LAK on r2SCAN geometries predicts that an O atom (bonded to 3 Ga; 3.79 Å from the defect) at interstitial H (charge -1; as H on metal; nearest metals Ga at 1.5 Å, Ga at 2.7 Å, Ga at 2.9 Å, In at 3.2 Å and Ga at 3.3 Å) in non-crystalline In-Ga oxide of metal composition In:Ga = 1:5 (remark: such values missed their lab check; a learned potential made the glass; usually not the lowest form at this charge; includes a lasting rearrangement of the glass) has a ¹⁷O quadrupole coupling constant (C_Q) of 6.76 MHz. LAK on r2SCAN geometries gives an O atom (bonded to 3 Ga; 4.00 Å from the defect) at interstitial H (charge -1; as a hydroxyl; nearest metals Ga at 2.3 Å, Ga at 2.4 Å, Ga at 2.6 Å, Zn at 2.7 Å and Ga at 3.1 Å) in non-crystalline Ga-Zn oxide of metal composition Ga:Zn = 5:1 (remark: such values missed their lab check; a learned potential made the glass; metals trap two of the electrons) a ¹⁷O quadrupole coupling constant (C_Q) of 5.09 MHz. LAK on r2SCAN geometries gives an O atom (bonded to 3 In and 1 Zn at 2.09 to 2.21 Å) in non-crystalline In-Zn oxide of metal composition In:Zn = 2:1 (defect-free, melt-quenched sample 5) (remark: such values missed their lab check; a learned potential made the glass) a ¹⁷O quadrupole coupling constant (C_Q) of 2.40 MHz. LAK on r2SCAN geometries gives an O atom (bonded to 1 Ga and 2 Zn; 3.98 Å from the defect) at an O vacancy with one H 2.1 Å away (charge +1; as H on metal; the missing O was bonded to 3 Ga; the metals nearest to the vacant site are Ga at 1.9 Å, Ga at 2.2 Å, Ga at 2.4 Å, Zn at 2.6 Å and Zn at 2.7 Å) in amorphous Ga-Zn oxide (Ga:Zn = 1:2) (remark: such values missed their lab check; a learned potential made the glass) a ¹⁷O quadrupole coupling constant (C_Q) of 4.68 MHz. r²SCAN predicts that an O atom (bonded to 1 In and 3 Zn; 3.61 Å from the defect) at interstitial H (charge -1; as a hydroxyl; nearest metals Zn at 2.4 Å, Zn at 2.4 Å, Zn at 2.7 Å, Zn at 2.7 Å and Zn at 3.0 Å) in non-crystalline In-Zn oxide of metal composition In:Zn = 1:5 (remark: such values missed their lab check; a learned potential made the glass; it may ionize in a larger cell; metals trap two of the electrons, and in HSE06 such forms are almost never as stable as charge +1; includes a lasting rearrangement of the glass) has a ¹⁷O quadrupole coupling constant (C_Q) of 2.68 MHz and a quadrupolar asymmetry parameter η_Q of 0.40. HSE06 on r2SCAN geometries predicts that an O atom (bonded to 1 In, 1 Ga and 2 Zn; to 1 In, 1 Ga and 1 Zn without the defect; 3.65 Å from the defect) at an O vacancy with one H 3.6 Å away (charge -1; as H on metal; the missing O was bonded to 4 Zn; the metals nearest to the vacant site are Zn at 1.6 Å, In at 1.6 Å, Zn at 1.9 Å, Zn at 3.3 Å and Zn at 3.5 Å) in amorphous oxide with a metal composition of In:Ga:Zn = 1:3:6 (remark: such values missed their lab check; a learned potential made the glass; metals trap two of the electrons, and in HSE06 such forms are almost never as stable as charge +1) has a ¹⁷O quadrupole coupling constant (C_Q) of 3.03 MHz. r²SCAN predicts that an O atom (bonded to 1 In and 2 Ga; 3.23 Å from the defect) at interstitial H (charge -1; as a hydroxyl; nearest metals In at 2.6 Å, In at 2.6 Å, In at 2.6 Å, Ga at 2.8 Å and In at 2.9 Å) in non-crystalline In-Ga oxide of metal composition In:Ga = 2:1 (remark: such values missed their lab check; a learned potential made the glass; it may ionize in a larger cell; metals trap two of the electrons, and in HSE06 such forms are almost never as stable as charge +1) has a ¹⁷O quadrupole coupling constant (C_Q) of 4.91 MHz and a quadrupolar asymmetry parameter η_Q of 0.40. LAK on r2SCAN geometries gives an O atom (bonded to 2 In and 2 Zn at 1.99 to 2.21 Å) in non-crystalline In-Zn oxide of metal composition In:Zn = 1:3 (defect-free, melt-quenched sample 6) (remark: such values missed their lab check; a learned potential made the glass) a ¹⁷O quadrupole coupling constant (C_Q) of 3.23 MHz. r²SCAN predicts that an O atom (bonded to 3 In and 1 Ga; 3.56 Å from the defect) at an O vacancy with one H 2.6 Å away (charge -1; as H on metal; the missing O was bonded to 2 In and 2 Zn; the metals nearest to the vacant site are Zn at 1.6 Å, In at 1.9 Å, In at 2.1 Å, Zn at 2.5 Å and Zn at 3.5 Å) in amorphous In-Ga-Zn oxide (In:Ga:Zn = 2:1:1) (remark: such values missed their lab check; a learned potential made the glass; metals trap two of the electrons, and in HSE06 such forms are almost never as stable as charge +1) has a ¹⁷O quadrupole coupling constant (C_Q) of 3.18 MHz and a quadrupolar asymmetry parameter η_Q of 0.17. HSE06 on r2SCAN geometries gives an O atom (bonded to 2 In and 1 Zn; to 1 In, 2 Ga and 1 Zn without the defect; 2.55 Å from the defect) at an O vacancy (charge +2; the missing O was bonded to 2 Ga and 1 Zn; nearest metals Zn at 2.2 Å, In at 2.5 Å, Ga at 2.7 Å, Ga at 3.0 Å and Zn at 3.2 Å) in amorphous oxide with a metal composition of In:Ga:Zn = 2:3:1 (remark: such values missed their lab check; a learned potential made the glass) a ¹⁷O quadrupole coupling constant (C_Q) of 5.06 MHz. LAK on r2SCAN geometries predicts that an O atom (bonded to 2 Ga and 1 Zn; 2.49 Å from the defect) at interstitial H (charge -1; as a hydroxyl; nearest metals Ga at 2.4 Å, Zn at 2.6 Å, Zn at 2.7 Å, Zn at 3.1 Å and Ga at 3.2 Å) in non-crystalline Ga-Zn oxide of metal composition Ga:Zn = 2:1 (remark: such values missed their lab check; a learned potential made the glass; metals trap two of the electrons; the sign means little, as η is near 1) has a ¹⁷O quadrupole coupling constant (C_Q) of 4.74 MHz. LAK on r2SCAN geometries gives an O atom (neighbours Zn at 1.88 Å (which has 4 O), In at 2.02 Å (5 O), In at 2.08 Å (6 O); 3.49 Å from the defect) at an O vacancy (charge +2; the missing O was bonded to 4 In; nearest metals In at 2.3 Å, In at 2.7 Å, In at 2.7 Å, In at 2.9 Å and In at 3.5 Å) in amorphous In-Zn oxide (In:Zn = 5:1) (remark: such values missed their lab check; a learned potential made the glass; includes a lasting rearrangement of the glass) a ¹⁷O quadrupole coupling constant (C_Q) of 5.70 MHz and a quadrupolar asymmetry parameter η_Q of 0.10. LAK on r2SCAN geometries predicts that an O atom (bonded to 3 Ga; 3.32 Å from the defect) at an O vacancy (charge +2; the missing O was bonded to 3 Ga; nearest metals Ga at 2.4 Å, Ga at 2.5 Å, Ga at 2.7 Å, Ga at 3.1 Å and Ga at 3.7 Å) in Ga2O3 in the amorphous phase (remark: such values missed their lab check; a learned potential made the glass; includes a lasting rearrangement of the glass) has a ¹⁷O quadrupole coupling constant (C_Q) of 6.23 MHz. LAK on r2SCAN geometries gives an O atom (bonded to 4 Zn; 3.11 Å from the defect) at an O vacancy holding two H (charge +2; as one H on metal and a hydroxyl; the missing O was bonded to 4 Zn; nearest metals Zn at 1.9 Å, Zn at 2.0 Å, Zn at 2.4 Å, Zn at 2.7 Å and Zn at 3.5 Å) in non-crystalline Ga-Zn oxide of metal composition Ga:Zn = 1:5 (remark: such values missed their lab check; a learned potential made the glass; the sign means little, as η is near 1) a ¹⁷O quadrupole coupling constant (C_Q) of 1.35 MHz. r²SCAN predicts that an O atom (bonded to 1 Ga and 3 Zn; 2.84 Å from the defect) at an O vacancy (charge +2; the missing O was bonded to 2 Ga and 1 Zn; nearest metals Zn at 2.0 Å, Ga at 2.2 Å, Ga at 2.9 Å, Zn at 3.3 Å and Ga at 3.5 Å) in amorphous Ga-Zn oxide (Ga:Zn = 1:1) (remark: such values missed their lab check; a learned potential made the glass) has a ¹⁷O quadrupole coupling constant (C_Q) of 1.77 MHz and a quadrupolar asymmetry parameter η_Q of 0.59. HSE06 on r2SCAN geometries predicts that an O atom (bonded to 4 In; 2.94 Å from the defect) at interstitial H (charge -1; as a hydroxyl; nearest metals Ga at 2.7 Å, Zn at 2.7 Å, In at 2.8 Å, In at 3.0 Å and In at 3.2 Å) in amorphous In-Ga-Zn oxide (In:Ga:Zn = 10:1:1) (remark: such values missed their lab check; a learned potential made the glass; it may ionize in a larger cell; metals trap two of the electrons, and in HSE06 such forms are almost never as stable as charge +1; includes a lasting rearrangement of the glass) has a ¹⁷O quadrupole coupling constant (C_Q) of 1.76 MHz. HSE06 on r2SCAN geometries predicts that an O atom (bonded to 1 In and 2 Ga; 3.10 Å from the defect) at an O vacancy holding one H (charge +1; as H on metal; the missing O was bonded to 2 In and 1 Ga; nearest metals Ga at 1.7 Å, In at 2.2 Å, In at 2.3 Å, In at 3.6 Å and In at 3.7 Å) in non-crystalline In-Ga oxide of metal composition In:Ga = 1:1 (remark: such values missed their lab check; a learned potential made the glass) has a ¹⁷O quadrupole coupling constant (C_Q) of 3.93 MHz. LAK on r2SCAN geometries gives an O atom (bonded to 2 In and 1 Zn; to 3 In and 1 Zn without the defect; 1.45 Å from the defect) at interstitial H (charge +1; as a hydroxyl; nearest metals In at 2.5 Å, Ga at 2.6 Å, Zn at 2.6 Å, In at 2.6 Å and In at 2.7 Å) in amorphous oxide with a metal composition of In:Ga:Zn = 3:1:1 (remark: such values missed their lab check; a learned potential made the glass) a ¹⁷O quadrupole coupling constant (C_Q) of 2.94 MHz. LAK on r2SCAN geometries gives an O atom (bonded to 4 In; 3.93 Å from the defect) at interstitial H (charge +1; as a hydroxyl; nearest metals Zn at 2.2 Å, In at 2.6 Å, In at 2.7 Å, In at 2.7 Å and In at 2.9 Å) in amorphous In-Zn oxide (In:Zn = 1:1) (remark: such values missed their lab check; a learned potential made the glass) a ¹⁷O quadrupole coupling constant (C_Q) of -2.17 MHz. r²SCAN predicts that an O atom (bonded to 2 In and 1 Ga; 2.86 Å from the defect) at an O vacancy holding one H (charge -1; as H on metal; the missing O was bonded to 3 In; nearest metals In at 1.9 Å, In at 2.0 Å, In at 2.4 Å, In at 3.0 Å and Ga at 3.5 Å) in amorphous oxide with a metal composition of In:Ga:Zn = 3:2:1 (remark: such values missed their lab check; a learned potential made the glass; metals trap two of the electrons, and in HSE06 such forms are almost never as stable as charge +1) has a ¹⁷O quadrupole coupling constant (C_Q) of 3.38 MHz and a quadrupolar asymmetry parameter η_Q of 0.71. LAK on r2SCAN geometries predicts that an O atom (bonded to 2 In, 1 Ga and 1 Zn; 3.21 Å from the defect) at an O vacancy holding one H (charge +1; as H on metal; the missing O was bonded to 2 In and 1 Ga; nearest metals Ga at 1.7 Å, In at 2.2 Å, In at 2.3 Å, Ga at 3.0 Å and Zn at 3.1 Å) in low-density a-InGaZnO4 (ρ = 4.75 g/cm³) (remark: such values missed their lab check; a learned potential made the glass) has a ¹⁷O quadrupole coupling constant (C_Q) of 4.13 MHz. HSE06 on r2SCAN geometries predicts that an O atom (bonded to 2 Ga and 1 Zn; 3.82 Å from the defect) at an O vacancy holding one H (charge +1; as H on metal; the missing O was bonded to 1 In, 1 Ga and 1 Zn; nearest metals Ga at 2.1 Å, Zn at 2.1 Å, In at 2.7 Å, Ga at 2.7 Å and Zn at 3.1 Å) in amorphous In-Ga-Zn oxide (In:Ga:Zn = 1:4:1) (remark: such values missed their lab check; a learned potential made the glass) has a ¹⁷O quadrupole coupling constant (C_Q) of 6.46 MHz. HSE06 on r2SCAN geometries gives an O atom (bonded to 3 In and 1 Ga; 3.41 Å from the defect) at interstitial H (charge +1; as a hydroxyl; nearest metals Ga at 2.5 Å, In at 2.5 Å, In at 2.6 Å, In at 2.6 Å and In at 3.1 Å) in non-crystalline In-Ga oxide of metal composition In:Ga = 3:1 (remark: such values missed their lab check; a learned potential made the glass) a ¹⁷O quadrupole coupling constant (C_Q) of -3.09 MHz. r²SCAN gives an O atom (bonded to 2 In and 1 Ga; to 2 In, 1 Ga and 1 Zn without the defect; 3.03 Å from the defect) at interstitial H (charge -1; as H on metal; nearest metals Zn at 1.6 Å, Zn at 1.7 Å, Ga at 2.5 Å, Zn at 2.5 Å and Ga at 3.0 Å) in amorphous In-Ga-Zn oxide (In:Ga:Zn = 2:1:3) (remark: such values missed their lab check; a learned potential made the glass; usually not the lowest form at this charge; the sign means little, as η is near 1) a ¹⁷O quadrupole coupling constant (C_Q) of -4.16 MHz and a quadrupolar asymmetry parameter η_Q of 0.98.